According to HSE06, MgY2Al intermetallic [Fm-3m, no. 225] has a density of states within about 0.2 eV of the Fermi level of 0.409 states/eV per atom and a mean Fermi velocity of 5.034 10⁵ m/s.

According to evGW@r2SCAN, cesium rubidium silver antimonide (CsRbAgSb) [Ama2, no. 40] ((001) in-plane biaxial strain of +3%) has a computed smallest direct gap of 2.222 eV.

At the SevenNet-l3i5+D3(BJ) (machine-learned potential) level, AsGeNa [R3m, no. 160] shows an energy of formation of -0.28 eV per atom.

At the HISS level, In2Al2N3Sb [Pm] shows a volume of 16.2 Å³ per atom.